DFT-r2SCAN gives Mn₂Fe₇Si₃(010) [Cmcm] a work function φ of 4.31 eV. DFT-r2SCAN predicts that Be2SnO4 [R-3] has a magnetization M of 0.00 Bohr magnetons per atom. DFT-r2SCAN predicts that V₃N₂(011̄2) [R3̄c] has a work function φ of 3.41 eV. DFT-r2SCAN predicts that PbHg2Sc3Hf3N5 [P3m1] (no spin) has a volume of 15.2 Å^3/atom. DFT-r2SCAN predicts that LiNbPd16Zn8Al6 [Fm-3m] has a shear modulus of 33 GPa and a modulus of elasticity of 92 GPa. DFT-r2SCAN predicts that ScZrW2MoC5 [Pmn21] has a volume of 11.1 Å^3/atom. PBE0 predicts that GdZr₇O₁₅F [P1] has a calculated bandgap of 6.12 eV. DFT-r2SCAN predicts that Pd₃Se₆S₂ [R3̄] has a B_0 of 64 GPa.